First-principles data

* Si, interstitial Si, charge +1, spin 1/2, about C3v symmetry, nucleus: Si with 4 Si at 2.35 to 2.38 Å, 3.06 Å from the atom with the most spin, mean of 3 alike: DD-PBE0 on HSE06 geometries (remark: this charge is never the stable one) integrated spin magnetization in the atom's Voronoi volume 0.021 electrons
* monoclinic HfO2 (P21/c), N on O's site next to interstitial F, charge -1, spin 1/2, on the O site with 3 Hf at a mean 2.08 Å, about C1 symmetry, nucleus: Hf with 6 O at 2.07 to 2.31 Å, 1 N at 2.10 Å and 1 F at 2.25 Å, 2.1 Å from the atom with the most spin: DD-PBE0 on HSE06 geometries (remark: this charge is never the stable one) integrated spin magnetization in the atom's Voronoi volume 0.006 electrons